At the harmonic transition-state theory on rev-vdW-DF2 level, SiHOC(CH$_3$)(CHC(CH$_3$)(O))* → SiH* + acac* on Ru(10$\bar{1}$5) (acac: acetylacetonate) (remark: this method missed its lab check on barriers; a bond is so stretched that an adsorbate may be little more than its pieces; the saddle has no imaginary mode on a rigid slab; a lower path, on which other bonds change too, may exist; the barrier may be far too high, as the path may not begin at the reactant's lowest pose; the saddle is mainly another motion than the bond's breaking) shows a decadic logarithm of the forward rate coefficient in s⁻¹ at 200 °C of -1.0, a decadic logarithm of the forward rate coefficient in s⁻¹ at 300 °C of 1.5 and a decadic logarithm of the forward rate coefficient in s⁻¹ at 400 °C of 3.2.